Simulation summary

When the (20-1) surface of K2Mg2ZnO4 (space group C2/c) is calculated with DFT-r2SCAN, the specific surface energy is 0.8 J/m2.
We ran r2SCAN+rVV10 on the (001) surface of TlLaTe4 (space group P4/nbm) and found that its specific surface energy is 0.3 J/m2.
When the (101) surface of monoclinic Ti₃Nb₂C₄ (space group C2/m, #12) is calculated with DFT-r2SCAN, the specific surface energy is 2.2 J/m2.
When the (001) surface of tetragonal RbLiS (space group P4/nmm, #129) is calculated with r2SCAN+rVV10, the specific surface energy is 0.2 J/m2.
When the (010) surface of Mg2ZnS3 (space group Fdd2) is calculated with DFT-r2SCAN, the specific surface energy is 0.6 J/m2.
We ran DFT-r2SCAN on the (111) surface of tetragonal Ti₂Ge (space group I4/mcm, #140) and found that its specific surface energy is 2.1 J/m2.
We ran DFT-r2SCAN on the (230) surface of orthorhombic Zr₅Rh₂In₄ (space group Pbam, #55) and found that its specific surface energy is 1.7 J/m2.
We ran DFT-PBEsol on the (11-2) surface of monoclinic Hf₄NiGe₄ (space group C2/m, #12) (no spin) and found that its specific surface energy is 1.6 J/m2.
When the (131) surface of orthorhombic Fe₃Pd₈ (space group Cmmm, #65) is calculated with DFT-r2SCAN, the specific surface energy is 1.8 J/m2.
When the (11-23) surface of hexagonal Ca₄Mg₃H₁₄ (space group P-62m, #189) is calculated with DFT-r2SCAN, the specific surface energy is 0.7 J/m2.
We ran DFT-r2SCAN on the (10-12) surface of trigonal LiNiBi₂ (space group P-3m1, #164) (no spin) and found that its specific surface energy is 0.5 J/m2.
We ran r2SCAN+rVV10 on the (001) surface of Cd4GeSe6 (space group Cc) and found that its specific surface energy is 0.5 J/m2.